Task: estimate the GGA-PBEsol result for the Ti-Ni-Pd compound Ti4NiPd (#65) (remark: without LO-TO splitting).
Answer: highest zone-center phonon frequency 320 cm-1